Relaxed structures from a DFT study of N on O's site near the interface of amorphous Al2O3 on amorphous InGaZnO4

They can include metastable forms and reference structures, such as a clean host or a free molecule. Learned potentials proposed many of the starting structures, and made any amorphous part.

A periodic cell (Al52Ga20In20NO157Zn20, charge +5), relaxed in HSE06:
270
Lattice="11 0 0 0 11 0 0 0 25.6374" pbc="T T T"
Al 0.665 1.18 0.044
O 7.612 9.631 0.218
O 0.222 10.217 0.176
In 2.758 4.022 0.54
Ga 8.377 4.019 0.469
O 5.859 7.301 0.494
Zn 7.021 0.389 0.712
Zn 3.788 0.595 0.671
O 1.658 7.732 0.915
In 3.839 7.697 0.962
O 5.954 3.355 1.148
Ga 5.804 5.44 1.072
In 9.408 9.226 1.107
O 3.959 5.548 1.212
O 9.092 5.467 1.353
In -0.001 6.418 1.429
Zn 1.503 9.614 1.527
O 3.403 9.852 1.491
O 9.181 2.8 1.609
O 3.345 2.286 1.664
O 0.568 1.299 1.831
Zn 0.028 3.212 1.788
O 1.13 4.736 2.076
O 5.688 0.427 2.207
O 8.84 10.797 2.437
Ga 5.648 2.237 2.525
O 9.659 7.767 2.667
O 6.414 5.715 2.872
Ga 10.453 0.467 3.022
O 4.378 7.827 3.031
Zn 8.472 5.994 3.139
O 0.491 9.869 3.345
Ga 2.839 2.136 3.42
In 4.289 10.006 3.417
Zn 8.767 2.946 3.505
O 1.028 6.873 3.62
O 7.074 2.143 3.74
O 4.572 2.85 3.925
Zn 5.031 4.84 3.992
Ga 1.43 5.022 3.951
Ga 10.787 8.22 4.04
In 7.431 0.053 4.134
Zn 2.901 7.256 4.133
O 2.98 0.495 4.165
O 1.519 3.134 4.152
O 9.364 4.555 4.347
In 6.062 7.492 4.298
O 6.056 9.554 4.371
O 10.062 1.537 4.468
O 3.23 5.326 4.591
O 7.935 6.972 5.015
Zn 1.634 10.338 4.954
O 2.954 8.935 5.062
Ga 5.74 2.539 5.468
Zn 0.065 3.1 5.534
O 6.201 4.346 5.538
O 8.74 10.118 5.494
O 10.684 8.274 5.844
O 0.895 5.023 5.853
O 6.68 1.064 5.961
In 8.269 5.058 6
O 5.097 6.971 6.111
In 9.753 0.623 6.446
In 2.801 4.193 6.431
O 4.179 2.49 6.598
In 8.646 8.32 6.613
Zn 0.273 6.602 6.734
O 0.792 10.831 6.653
In 3.823 8.384 6.87
Zn 2.766 1.051 6.998
O 1.5 2.612 7.024
O 9.732 2.69 7.014
O 4.202 10.512 7.237
Zn 5.661 5.499 7.327
O 9.382 6.397 7.383
O 1.73 7.741 7.582
In 6.376 10.927 7.627
O 7.419 4.477 7.817
Ga 0.738 9.328 7.757
O 7.058 8.951 7.867
O 4.022 4.614 8.107
O 8.453 0.495 8.15
In 8.066 2.599 8.504
Ga 4.433 2.751 8.533
In 0.196 3.013 8.63
O 6.071 1.888 8.691
O 10.104 9.136 8.675
Zn 8.516 5.586 9.017
O 4.159 8.419 8.957
O 3.264 1.272 9.066
Ga 3.832 10.33 9.09
O 1.929 9.871 9.178
O 5.916 6.205 9.251
O 9.458 3.869 9.604
Zn 2.246 7.809 9.568
In 6.212 8.223 9.626
O 10.867 1.235 9.665
O 1.611 3.833 9.879
Zn 1.573 0.54 10.029
O 5.532 10.451 9.952
In 9.322 10.952 10.01
Ga 4.582 5.312 10.114
Ga 9.932 7.967 10.156
O 8.299 7.074 10.277
O 4.494 3.442 10.371
O 0.496 7.08 10.417
Zn 6.123 1.359 10.636
O 8.069 1.569 10.614
O 3.127 6.417 10.666
Ga 2.812 2.945 11.043
In 1.219 5.35 11.299
O 9.689 9.376 11.402
In 9.278 2.993 11.573
O 3.117 9.214 11.643
O 2.141 1.357 11.672
Zn 7.416 6.175 11.943
O 5.304 5.904 11.954
Ga 4.111 7.449 11.958
O 5.689 8.514 11.983
Zn 4.789 10.322 12.011
O 5.167 1.178 12.307
O 10.822 4.175 12.303
O 2.627 4.181 12.387
O 7.954 4.393 12.427
O 10.103 1.279 12.743
Ga 0.93 1.227 13.012
Ga 1.92 8.902 12.994
Zn 4.239 4.714 13.114
O 8.081 7.621 13.248
Ga 9.6 8.718 13.161
O 3.069 7.474 13.511
O 0.345 7.946 13.485
Ga 6.516 8.471 13.737
O 1.371 10.541 13.745
Ga 5.822 1.855 13.845
O 7.645 2.123 14.049
Al 0.105 3.938 14.008
O 5.598 3.707 14.079
Al 7.856 3.927 14.108
O 6.314 10.221 14.139
O 0.979 2.437 14.375
O 1.089 5.289 14.489
O 9.415 9.77 14.638
In 9.248 0.902 14.682
O 9.521 3.882 14.828
Al 0.556 6.89 14.964
O 5.49 7.659 15.106
O 7.268 5.291 15.186
O 3.927 5.541 15.183
Al 3.607 7.382 15.226
Al 5.527 4.861 15.449
O 3.12 9.318 15.406
Al 1.679 10.364 15.465
O 5.253 1.274 15.58
Al 6.299 10.838 15.742
O 9.988 7.157 15.75
Al 2.267 4.861 15.931
O 2.919 3.154 15.982
O 1.966 6.945 16.049
Al 1.238 2.263 16.21
Al 8.384 6.393 16.189
Al 9.575 8.897 16.248
O 7.941 0.098 16.305
O 10.345 1.711 16.326
O 2.106 0.718 16.448
O 0.392 9.545 16.355
O 7.834 8.116 16.501
Al 4.373 2.461 16.635
O 0.569 3.965 16.592
Al 9.756 3.464 16.664
O 5.53 3.816 16.886
Al 6.015 7.801 16.873
O 7.997 2.82 17.045
Al 3.798 9.405 16.989
O 5.548 9.785 17.029
O 4.052 7.647 17.158
O 8.873 5.044 17.255
O 6.565 6.16 17.461
Al 8.075 1.219 17.63
Al 7.144 4.292 17.551
O 2.473 5.083 17.737
Al 2.581 6.806 17.967
Al 0.941 9.461 18.052
O 2.726 10.033 18.171
O 4.124 1.718 18.255
O 1.352 2.229 18.282
O 9.968 8.929 18.292
Al 1.05 4.176 18.434
O 6.636 0.691 18.503
Al 2.522 0.862 18.505
O 1.239 7.827 18.536
O 10.143 3.336 18.604
Al 6.145 9.992 18.819
O 9.223 0.843 18.869
O 0.039 5.604 18.895
O 5.875 8.201 18.878
Al 10.771 1.756 19.067
Al 10.574 7.286 19.13
O 0.453 10.818 19.133
Al 9.369 4.896 19.177
Al 7.12 6.527 19.153
O 8.83 6.725 19.21
O 7.354 4.559 19.336
Al 9.685 10.27 19.428
Al 5.346 1.387 19.489
O 3.422 6.597 19.64
O 7.753 9.646 19.858
O 5.024 10.677 20.023
O 1.795 4.092 20.24
Al 4.811 7.481 20.193
O 2.629 0.633 20.34
O 5.991 6.247 20.47
N 7.616 8.506 20.496
O 6.143 2.528 20.605
O 0.273 1.742 20.792
Al 2.913 5.345 20.787
Al 6.173 4.511 20.874
O 9.687 4.707 20.931
O 10.794 7.436 20.913
Al 0.928 0.012 20.975
O 1.925 9.398 21.049
Al 3.577 10.213 21.051
O 9.943 10.393 21.159
Al 1.288 2.957 21.503
O 4.336 4.426 21.478
O 4.358 8.532 21.526
Al 0.005 5.713 21.636
O 7.921 8.577 21.654
O 1.807 6.297 21.849
Al 1.22 8.01 21.777
Al 6.979 1.97 22.084
O 7.274 4.762 22.339
Al 8.622 10.224 22.293
O 8.6 2.479 22.495
Al 9.021 4.322 22.512
O 7.111 0.205 22.553
O 2.654 2.443 22.574
O 0.436 4.044 22.611
O 3.99 10.977 22.697
O 1.081 0.029 22.799
Al 4.15 3.369 22.918
O 5.715 2.511 23.149
O 9.923 6.014 23.089
Al 2.55 0.824 23.338
O 5.245 6.447 23.27
Al 4.5 7.968 23.265
O 0.695 8.356 23.484
O 9.415 9.416 23.602
Al 5.534 10.904 23.592
Al 6.761 5.841 23.686
Al 9.534 7.547 23.924
O 5.65 9.184 23.961
Al 0.025 10.152 23.994
O 7.775 7.258 24.112
Al 9.042 2.101 24.188
Al 0.262 4.316 24.336
O 10.317 0.986 24.444
O 9.489 3.848 24.425
O 3.198 7.895 24.433
O 4.166 3.568 24.663
Al 1.535 7.409 24.775
O 2.278 0.774 25.035
Al 5.828 2.739 25.028
O 1.151 5.675 24.972
O 5.351 0.854 25.084
O 6.859 4.78 25.14
Al 6.757 8.344 25.081
O 7.598 2.062 25.172
O 0.898 3.061 25.451
O 10.182 7.668 25.54

A periodic cell (Al52Ga20In20NO157Zn20, charge +4, net moment 1 μB), relaxed in HSE06:
270
Lattice="11 0 0 0 11 0 0 0 25.6374" pbc="T T T"
Al 0.655 1.177 0.029
O 7.599 9.615 0.233
O 0.213 10.211 0.155
In 2.748 4.021 0.522
Ga 8.361 3.984 0.454
O 5.85 7.296 0.505
Zn 3.774 0.602 0.647
Zn 7.001 0.379 0.682
O 1.643 7.732 0.923
In 3.823 7.689 0.944
Ga 5.797 5.438 1.064
In 9.413 9.217 1.082
O 5.955 3.351 1.153
O 3.949 5.54 1.215
O 9.076 5.444 1.337
In 10.985 6.396 1.404
Zn 1.5 9.62 1.509
O 3.402 9.859 1.476
O 9.173 2.786 1.619
O 3.339 2.286 1.654
O 0.568 1.291 1.821
Zn 0.017 3.205 1.758
O 1.115 4.723 2.085
O 5.711 0.418 2.22
O 8.855 10.773 2.448
Ga 5.668 2.229 2.527
O 9.663 7.75 2.646
O 6.408 5.709 2.871
Ga 10.46 0.459 3.02
O 4.37 7.828 3.02
Zn 8.468 5.98 3.123
O 0.5 9.861 3.342
Ga 2.845 2.129 3.41
In 4.294 10.002 3.399
Zn 8.78 2.939 3.512
O 1.035 6.865 3.624
O 7.085 2.139 3.753
O 4.58 2.837 3.919
Ga 1.431 5.017 3.949
Zn 5.03 4.827 3.989
Ga 10.79 8.208 4.021
In 7.431 0.04 4.124
O 2.981 0.484 4.149
Zn 2.901 7.255 4.128
O 1.552 3.131 4.18
O 9.36 4.557 4.346
In 6.054 7.482 4.288
O 6.055 9.543 4.368
O 10.081 1.531 4.473
O 3.235 5.325 4.587
O 7.931 6.969 5.008
Zn 1.64 10.327 4.952
O 2.964 8.93 5.066
Ga 5.742 2.526 5.468
Zn 0.075 3.09 5.541
O 6.199 4.336 5.54
O 8.737 10.122 5.502
O 10.676 8.264 5.824
O 0.894 5.018 5.853
O 6.676 1.048 5.962
In 8.263 5.059 5.998
O 5.104 6.968 6.114
In 2.803 4.178 6.417
In 9.756 0.62 6.455
O 4.179 2.474 6.594
In 8.645 8.315 6.603
Zn 0.275 6.605 6.722
O 0.8 10.824 6.655
In 3.833 8.384 6.873
Zn 2.766 1.043 7.011
O 1.5 2.606 7.037
O 9.734 2.688 7.019
O 4.204 10.506 7.248
Zn 5.655 5.495 7.336
O 9.383 6.396 7.38
O 1.729 7.745 7.582
In 6.382 10.923 7.638
O 7.421 4.48 7.819
Ga 0.748 9.335 7.775
O 7.062 8.943 7.867
O 4.017 4.606 8.092
O 8.455 0.495 8.162
In 8.07 2.601 8.512
Ga 4.433 2.755 8.531
In 0.199 3.017 8.642
O 6.073 1.893 8.693
O 10.112 9.137 8.68
Zn 8.522 5.588 9.019
O 4.167 8.415 8.963
O 3.274 1.269 9.073
Ga 3.844 10.324 9.106
O 1.94 9.865 9.194
O 5.915 6.2 9.26
O 10.881 1.217 9.637
O 9.457 3.867 9.614
Zn 2.252 7.797 9.563
In 6.224 8.22 9.634
O 1.615 3.836 9.889
Zn 1.587 0.542 10.037
O 5.553 10.45 9.95
In 9.328 10.961 10.027
Ga 4.598 5.316 10.156
Ga 9.937 7.974 10.163
O 8.302 7.082 10.274
O 4.497 3.445 10.37
O 0.498 7.079 10.417
Zn 6.122 1.359 10.64
O 8.07 1.577 10.619
O 3.134 6.426 10.677
Ga 2.819 2.952 11.055
In 1.223 5.355 11.313
O 9.699 9.382 11.409
In 9.262 3.001 11.601
O 2.142 1.365 11.675
O 3.137 9.23 11.664
O 5.304 5.91 11.968
Zn 7.423 6.197 11.961
Ga 4.119 7.466 11.967
O 5.704 8.516 11.993
Zn 4.816 10.326 12.068
O 5.171 1.194 12.314
O 10.826 4.173 12.3
O 2.642 4.195 12.388
O 7.957 4.419 12.44
O 10.105 1.273 12.736
Ga 0.93 1.226 13.018
Ga 1.931 8.905 13.01
Zn 4.224 4.749 13.166
O 8.085 7.645 13.242
Ga 9.61 8.732 13.177
O 3.08 7.479 13.52
O 0.349 7.952 13.496
Ga 6.525 8.474 13.767
O 1.381 10.543 13.75
Ga 5.825 1.882 13.854
O 7.652 2.14 14.015
Al 0.108 3.942 14.01
O 5.619 3.733 14.092
Al 7.853 3.952 14.127
O 6.27 10.226 14.145
O 0.999 2.45 14.36
O 1.085 5.301 14.476
O 9.415 9.783 14.65
In 9.239 0.916 14.691
O 9.525 3.868 14.814
Al 0.543 6.893 14.984
O 5.501 7.657 15.127
O 7.275 5.326 15.203
O 3.937 5.547 15.177
Al 3.61 7.389 15.243
O 3.128 9.312 15.42
Al 5.545 4.883 15.466
Al 1.69 10.364 15.473
O 5.254 1.307 15.584
O 9.977 7.16 15.773
Al 6.275 10.852 15.755
Al 2.26 4.868 15.935
O 2.931 3.168 15.969
O 1.967 6.929 16.051
Al 1.251 2.265 16.2
O 7.919 0.133 16.288
O 10.367 1.715 16.3
Al 8.364 6.413 16.282
Al 9.585 8.902 16.269
O 0.405 9.541 16.348
O 2.124 0.727 16.43
O 7.836 8.166 16.513
O 0.585 3.969 16.581
Al 4.38 2.495 16.654
Al 9.76 3.456 16.658
O 5.534 3.863 16.916
Al 6.02 7.829 16.902
O 7.985 2.829 17.014
Al 3.797 9.405 17.015
O 5.541 9.798 17.04
O 8.902 5.01 17.237
O 4.053 7.641 17.161
O 6.665 6.22 17.519
Al 8.038 1.24 17.632
Al 7.165 4.313 17.603
O 2.496 5.071 17.737
Al 2.597 6.792 17.985
Al 0.909 9.457 18.064
O 2.705 10.038 18.173
O 4.096 1.746 18.262
O 1.348 2.219 18.27
O 9.996 8.916 18.272
Al 1.075 4.147 18.438
O 6.587 0.738 18.479
Al 2.511 0.86 18.514
O 1.255 7.82 18.532
O 10.154 3.312 18.587
O 9.207 0.839 18.836
O 0.096 5.563 18.94
O 5.84 8.233 18.88
Al 6.177 10.024 18.869
Al 10.76 1.724 19.054
O 8.913 6.647 19.106
Al 10.606 7.251 19.121
O 0.419 10.823 19.128
Al 9.378 4.861 19.171
Al 7.208 6.782 19.23
O 7.405 4.475 19.367
Al 9.582 10.237 19.423
Al 5.313 1.403 19.495
O 3.442 6.589 19.647
O 7.776 9.704 19.742
O 5.001 10.697 20.03
O 1.843 4.055 20.235
Al 4.826 7.478 20.213
O 2.601 0.634 20.346
O 6.038 6.26 20.444
N 7.711 8.445 20.391
O 6.113 2.52 20.619
O 0.254 1.743 20.786
Al 6.223 4.521 20.827
Al 2.928 5.333 20.787
O 9.695 4.69 20.931
O 10.796 7.415 20.905
O 1.901 9.398 21.042
Al 3.554 10.214 21.046
Al 0.869 10.997 20.966
O 9.915 10.376 21.154
Al 1.299 2.937 21.489
O 4.362 4.444 21.476
O 4.326 8.527 21.534
Al 0.013 5.697 21.616
O 7.746 8.592 21.657
O 1.813 6.288 21.839
Al 1.213 7.999 21.765
Al 6.964 1.955 22.078
Al 8.533 10.106 22.227
O 7.273 4.778 22.334
O 8.581 2.488 22.48
Al 9.007 4.323 22.5
O 7.089 0.212 22.575
O 2.668 2.439 22.567
O 0.465 4.037 22.602
O 3.976 10.967 22.7
O 1.06 0.035 22.792
Al 4.162 3.376 22.903
O 9.937 5.996 23.09
O 5.72 2.522 23.159
Al 2.537 0.82 23.32
O 5.227 6.457 23.294
Al 4.479 7.976 23.269
O 0.672 8.356 23.464
O 9.378 9.411 23.594
Al 5.529 10.899 23.584
Al 6.749 5.843 23.674
Al 9.522 7.55 23.888
O 5.618 9.186 23.994
Al 10.976 10.165 23.961
O 7.772 7.238 24.133
Al 9.028 2.09 24.157
Al 0.248 4.327 24.316
O 10.304 0.986 24.446
O 9.482 3.836 24.415
O 3.167 7.894 24.436
O 4.159 3.574 24.656
Al 1.491 7.425 24.776
O 2.269 0.782 25.022
Al 5.827 2.757 25.02
O 1.137 5.676 24.986
O 5.351 0.858 25.084
O 6.835 4.764 25.128
Al 6.745 8.334 25.078
O 7.602 2.076 25.179
O 0.884 3.066 25.444
O 10.194 7.658 25.511

A periodic cell (Al52Ga20In20NO157Zn20, charge +3), relaxed in HSE06:
270
Lattice="11 0 0 0 11 0 0 0 25.6374" pbc="T T T"
Al 0.637 1.172 0.006
O 0.208 10.193 0.136
O 7.604 9.598 0.229
Ga 8.351 3.951 0.44
In 2.73 4.028 0.492
O 5.864 7.287 0.505
Zn 3.75 0.616 0.631
Zn 6.987 0.359 0.66
O 1.641 7.727 0.933
In 3.829 7.685 0.927
Ga 5.793 5.43 1.054
In 9.423 9.205 1.064
O 5.956 3.342 1.158
O 3.945 5.535 1.207
O 9.075 5.416 1.322
In 10.986 6.375 1.393
Zn 1.505 9.622 1.49
O 3.409 9.867 1.464
O 3.322 2.292 1.641
O 9.162 2.767 1.627
Zn 0.005 3.195 1.719
O 0.562 1.279 1.802
O 1.105 4.701 2.094
O 5.752 0.406 2.244
Ga 5.71 2.219 2.536
O 8.87 10.747 2.456
O 9.671 7.732 2.629
O 6.406 5.698 2.867
Ga 10.469 0.448 3.016
O 4.373 7.827 3.005
Zn 8.469 5.962 3.107
O 0.514 9.853 3.337
Ga 2.86 2.121 3.398
In 4.302 9.996 3.386
Zn 8.808 2.929 3.52
O 1.045 6.852 3.622
O 7.11 2.135 3.776
O 4.599 2.814 3.915
Ga 1.438 5.005 3.948
Zn 5.039 4.805 3.986
Ga 10.8 8.198 3.999
In 7.432 0.024 4.116
O 2.984 0.471 4.134
Zn 2.907 7.248 4.115
O 1.596 3.126 4.216
O 9.368 4.556 4.344
In 6.049 7.466 4.28
O 6.056 9.525 4.37
O 10.113 1.525 4.475
O 3.247 5.321 4.577
O 7.929 6.954 4.992
Zn 1.649 10.316 4.955
O 2.971 8.918 5.061
Ga 5.751 2.509 5.478
O 6.205 4.321 5.544
O 8.749 10.125 5.493
Zn 0.098 3.075 5.553
O 10.673 8.25 5.798
O 0.905 5.012 5.856
O 6.669 1.021 5.97
In 8.268 5.052 5.993
O 5.109 6.96 6.116
In 2.815 4.161 6.401
In 9.764 0.615 6.459
O 4.188 2.461 6.6
In 8.65 8.303 6.569
Zn 0.286 6.61 6.708
O 0.81 10.814 6.661
In 3.847 8.388 6.869
Zn 2.783 1.035 7.03
O 9.743 2.685 7.023
O 1.513 2.597 7.056
Zn 5.658 5.493 7.346
O 4.189 10.499 7.25
O 9.396 6.391 7.371
O 1.731 7.758 7.58
In 6.398 10.909 7.662
O 7.433 4.488 7.821
O 7.077 8.912 7.829
Ga 0.769 9.354 7.814
O 4.019 4.604 8.075
O 8.469 0.495 8.168
In 8.076 2.604 8.52
Ga 4.444 2.768 8.543
O 6.085 1.918 8.707
In 0.207 3.015 8.656
O 10.132 9.152 8.703
Zn 8.544 5.593 9.015
O 4.18 8.41 8.969
O 3.307 1.259 9.095
Ga 3.878 10.318 9.122
O 1.966 9.855 9.232
O 5.922 6.202 9.272
Zn 2.264 7.774 9.543
O 10.916 1.196 9.617
O 9.461 3.863 9.624
In 6.251 8.228 9.624
O 5.65 10.438 9.838
O 1.616 3.851 9.9
In 9.35 10.969 10.038
Zn 1.622 0.543 10.063
Ga 4.618 5.334 10.2
Ga 9.948 7.985 10.178
O 8.314 7.088 10.271
O 4.491 3.469 10.375
O 0.506 7.083 10.418
Zn 6.137 1.293 10.635
O 8.082 1.573 10.625
O 3.145 6.453 10.692
Ga 2.823 2.975 11.071
In 1.222 5.369 11.331
O 9.708 9.388 11.425
In 9.245 3.01 11.626
O 2.143 1.392 11.692
O 3.192 9.291 11.746
O 5.309 5.932 11.985
Zn 7.429 6.218 11.961
Ga 4.137 7.506 11.969
O 5.736 8.53 12
O 5.19 1.211 12.318
O 10.824 4.179 12.3
Zn 4.843 10.33 12.344
O 2.647 4.225 12.394
O 7.958 4.447 12.447
O 10.098 1.279 12.737
Ga 0.922 1.239 13.028
Ga 1.949 8.91 13.051
Zn 4.195 4.815 13.213
O 8.1 7.656 13.245
Ga 9.623 8.749 13.2
O 3.09 7.461 13.52
O 0.356 7.962 13.515
Ga 6.536 8.44 13.8
O 1.363 10.553 13.752
Ga 5.816 1.957 13.851
O 7.647 2.173 13.985
Al 0.108 3.956 14.014
O 5.619 3.788 14.094
Al 7.858 3.988 14.141
O 6.152 10.195 14.138
O 1.016 2.475 14.349
O 1.075 5.32 14.475
In 9.217 0.936 14.702
O 9.396 9.794 14.668
O 9.527 3.874 14.806
Al 0.523 6.9 15.008
O 5.498 7.634 15.147
O 7.277 5.355 15.216
O 3.929 5.552 15.195
Al 3.596 7.381 15.257
O 3.107 9.303 15.401
Al 5.553 4.914 15.492
Al 1.671 10.372 15.477
O 5.217 1.344 15.556
Al 6.214 10.879 15.744
O 9.956 7.161 15.787
O 2.924 3.19 15.97
Al 2.238 4.881 15.957
O 1.955 6.927 16.061
O 7.858 0.172 16.243
Al 1.253 2.272 16.197
O 10.386 1.723 16.264
Al 9.582 8.9 16.298
O 0.407 9.528 16.342
O 2.134 0.736 16.4
Al 8.342 6.423 16.351
O 7.822 8.194 16.527
O 0.583 3.981 16.583
Al 4.363 2.518 16.672
Al 9.756 3.449 16.66
O 5.534 3.883 16.931
Al 6.007 7.834 16.935
O 7.985 2.824 16.977
Al 3.76 9.402 17.008
O 5.493 9.81 17.019
O 8.907 4.99 17.234
O 4.04 7.642 17.164
Al 7.988 1.24 17.632
Al 7.177 4.306 17.635
O 6.711 6.256 17.562
O 2.489 5.075 17.755
Al 2.608 6.789 18.03
Al 0.873 9.44 18.078
O 10.005 8.893 18.238
O 2.675 10.038 18.166
O 4.032 1.783 18.273
O 1.325 2.203 18.253
O 6.479 0.819 18.406
Al 2.476 0.851 18.539
Al 1.073 4.128 18.456
O 10.156 3.294 18.578
O 1.252 7.803 18.559
O 9.213 0.808 18.767
Al 6.098 10.079 18.84
O 5.807 8.279 18.906
Al 10.734 1.688 19.043
O 0.117 5.529 19.025
O 8.933 6.565 19.094
O 0.406 10.811 19.132
Al 9.357 4.808 19.197
Al 10.592 7.226 19.154
Al 7.302 7.062 19.278
O 7.442 4.312 19.382
Al 9.475 10.168 19.442
Al 5.257 1.439 19.498
O 7.705 9.864 19.5
O 3.495 6.578 19.658
O 4.936 10.733 20.015
O 1.897 4.02 20.226
N 8.072 8.604 20.192
Al 4.878 7.472 20.256
O 2.56 0.638 20.367
O 6.151 6.294 20.411
O 6.064 2.5 20.648
O 0.237 1.753 20.775
Al 6.279 4.545 20.791
Al 2.955 5.321 20.782
O 10.79 7.385 20.937
O 9.689 4.656 20.955
O 1.867 9.395 21.046
Al 3.518 10.211 21.046
Al 0.801 10.989 20.967
O 9.869 10.441 21.165
Al 1.327 2.909 21.471
O 4.401 4.468 21.473
O 4.284 8.518 21.546
O 7.529 8.715 21.469
Al 0.031 5.657 21.594
O 1.831 6.27 21.826
Al 1.218 7.977 21.763
Al 6.942 1.927 22.074
Al 8.466 10.013 22.18
O 7.274 4.778 22.337
O 8.557 2.475 22.47
Al 8.99 4.295 22.506
O 7.073 0.211 22.622
O 2.697 2.43 22.557
O 0.511 4.021 22.588
O 3.961 10.948 22.709
O 1.039 0.039 22.793
Al 4.182 3.381 22.887
O 9.986 5.945 23.125
O 5.726 2.524 23.176
Al 2.527 0.816 23.305
O 5.219 6.463 23.303
Al 4.468 7.982 23.27
O 0.673 8.342 23.461
O 9.364 9.363 23.558
Al 5.521 10.889 23.583
Al 6.741 5.838 23.662
Al 9.534 7.526 23.866
Al 10.942 10.155 23.932
O 5.604 9.179 24.013
Al 9.003 2.058 24.133
O 7.779 7.221 24.112
Al 0.224 4.353 24.282
O 10.275 0.959 24.447
O 9.469 3.805 24.399
O 3.161 7.889 24.448
O 4.156 3.58 24.648
Al 1.48 7.425 24.784
O 2.254 0.79 25.01
Al 5.819 2.756 25.018
O 1.151 5.664 25.002
O 5.342 0.851 25.094
O 6.824 4.755 25.122
Al 6.754 8.319 25.061
O 7.597 2.074 25.191
O 0.857 3.071 25.426
O 10.202 7.635 25.498
